Computed values

According to a fit to the RPA's screening (on r²SCAN's bands), barium borophosphate (space group P3_221, #154) has a reciprocal screening length of 1.43 Å⁻¹.

According to B3LYP, BiCu16Zn7AlGe7S32 (space group Cm) has a mean atomic volume of 20.2 A^3/atom.